Simulation summary

formula	space group	system	functional	remark	result
Ge4Se3S	P-1	interstitial Mn, an ordered alloy, with the pure elements as reservoirs	r²SCAN+rVV10 with HSE06 band edges	a lower state may be missing; not checked against measurements	E_form (E_F at midgap) 0.64 eV; favoured charge state with the Fermi energy at the middle of the band gap 1 e
cubic Y2O3	Ia-3	Hf on Y's site next to N on O's site, charge -1, spin 1/2, on the Y site with 6 O at a mean 2.28 Å, about C1 symmetry, nucleus: Y with 6 O at 2.24 to 2.36 Å, 3.8 Å from the atom with the most spin	DD-PBE0 on HSE06 geometries	-	spin density integrated over the atom's Voronoi cell 0.145 electrons
gas-phase dissociative ionization e⁻ + Hf(CF3)(NMe2)3 → Hf(CF3)(NMe2)2⁺ (rearranged) + NMe2 + 2 e⁻	-	-	PBE0-D3(BJ)//ωB97X-D3(BJ)	not checked against measurements	thermochemical threshold E_th(0 K) 8.35 eV
Mo(110) bearing 0.5 ML O at threefold hollow sites in a (2×1) arrangement	-	band of the symmetric Mo-S stretch of SH bonded to three Mo (one mode per cell) at the reacting site after the step H2S → SH* + H* (H2S dissociates at a bond to H), A_cell = 1.1 nm²	r²SCAN+rVV10	such values missed their lab check in r2SCAN+rVV10; the product may have lower forms	harmonic normal-mode frequency 303 cm^-1; harmonic frequency ω of the deuterated analog (D for H) 299 cm^-1
Ni2Si	#62	Ar bound to the Si vacancy, Ar coordinated by 10 Ni and 2 Si, vacancy formation energy included, Ar referenced to Ar gas and removed Si to elemental Si	RPBE on rescaled r²SCAN geometries	not checked against measurements	solution energy without ZPE correction 8.05 eV; E_sol incl. r2SCAN ZPE 8.09 eV
HfZrO4	#7	Ga_Hf–Ti_Hf pair, polar orthorhombic phase, Hf and Zr in alternate (001) planes, charge -1, atom: O with 1 Ti at 1.80 Å, 1 Zr at 2.19 Å and 1 Ga at 2.35 Å, 1.8 Å from the defect	DFT (r2SCAN)	-	ground-state partial charge on oxygen from Bader analysis -1.18 e; change in O Bader charge relative to the perfect crystal 0.15 e
In-Ga-O in the amorphous phase (In:Ga at. ratio 3:1)	-	O atom (bonded to 4 In at 2.08 to 2.36 Å), pristine, quenched model 6	HSE06 on r²SCAN geometries	such values missed their lab check; a learned potential made the glass	¹⁷O C_Q 1.59 MHz
GaAs	-	N_As–H_i pair, charge 0, C3v symmetry, atom: the defect's N, with 1 H and 3 Ga as neighbours	DFT (r2SCAN)	-	Einstein frequency along the stiffest axis (all other atoms fixed) 836 cm^-1; middle principal Einstein frequency of the atom with the rest of the lattice held fixed 475 cm^-1; lowest principal Einstein frequency of the atom with the rest of the lattice held fixed 475 cm^-1